{"compound": "fluorite-type CoSi2", "space_group": "Fm-3m", "system": "Ge(Si) defect, 25% Ge", "method": "PBEsol", "unit-cell parameter a [angstrom]": 5.373, "average bond length at the dopant site (4 nearest neighbors) [angstrom]": 2.350, "volume change per atom [%]": 3.620}
{"compound": "WHfS2Te2", "space_group": "P-6m2", "system": "Bi(Te) defect, 1 in 8", "method": "PBE+D3(BJ)", "energy of substitution [eV]": 0.32}
{"compound": "ordered AlSe0.5S0.5", "space_group": "R3m", "system": "2D form, 2 layers", "method": "optB88-vdW", "remark": "doubtful", "conduction band minimum below the vacuum level [eV]": 4.20}
{"compound": "ZrTa2C3", "space_group": "P-3m1", "system": "V(C)^{0} defect (next to 3 Ta and 3 Zr), 24-atom cell, from the pure elements", "method": "PBEsol", "ΔEf [eV]": 1.12}
{"compound": "ScSbSe2Te", "space_group": "R3m", "method": "PBE+D3(BJ)", "conduction-band effective mass [mₑ]": 0.56}
{"compound": "ordered CuS0.5Te0.5", "space_group": "P4mm", "system": "2D form, 2 layers", "method": "PBE+D3(BJ)", "mean density of states in a window of roughly ±0.2 eV centred on EF [states/eV per atom]": 0.637}
{"compound": "huanzalaite (MgWO4)", "system": "(0 0 1)-oriented surface, 5.0 Å film", "method": "PBE", "conduction band minimum below the vacuum level [eV]": 3.37}
{"compound": "Li2TiO3", "space_group": "C2/c", "system": "(0 1 0)-oriented surface, 4.3 Å film", "method": "rigid-ion Morse (force field)", "E_surf [J/m^2]": 2.24}
{"compound": "ordered Ga0.5In0.5N", "space_group": "P3m1", "system": "O(N) defect (next to 1 Ga and 3 In), 5.56% O", "method": "PBEsol", "unit-cell parameter a [angstrom]": 3.355, "unit cell dimension c [angstrom]": 5.528, "average bond length at the dopant site (4 nearest neighbors) [angstrom]": 2.121, "volume change per atom [%]": 0.556}
{"compound": "LaPd2Sb2", "space_group": "P4/nmm", "method": "PET-OMAD-S (machine-learned potential)", "cell volume per atom [Å³ per atom]": 22.3}
{"compound": "C38-type MnAlGe", "system": "(1 0 0)-oriented surface, 5.8 Å film", "method": "LDA", "mean density of states in a window of roughly ±0.2 eV centred on EF [states/eV per atom]": 0.832, "spin polarization near the Fermi level [%]": -26.40, "max. atomic spin moment ms [Bohr magnetons]": 2.960}
{"compound": "TaGe2", "space_group": "P3212", "system": "neutral Ge vacancy, 27-atom cell, Ge-rich", "method": "PBEsol", "ΔEf [eV]": 1.52}
{"compound": "ordered WGe0.5Si1.5", "space_group": "Amm2", "system": "(0 1 0)-oriented surface, 11.5 Å film", "method": "PBEsol", "mean density of states in a window of roughly ±0.2 eV centred on EF [states/eV per atom]": 0.566}
{"compound": "ZrSe3", "space_group": "P21/m", "system": "2D form, 1 layer", "method": "PBE+D3(BJ)", "conduction band minimum below the vacuum level [eV]": 4.94}
{"compound": "Fe2CoNi", "space_group": "P4/mmm", "system": "(110) surface, 4.1 Å film", "method": "r2SCAN", "total magnetic moment per atom [μ_B/atom]": 2.12}
{"compound": "wurtzite ZnO", "space_group": "P63mc", "system": "(11-20)-oriented surface, 9.9 Å film", "method": "PET-MAD-S 1.6 (machine-learned potential)", "E_surf [J/m^2]": 1.17}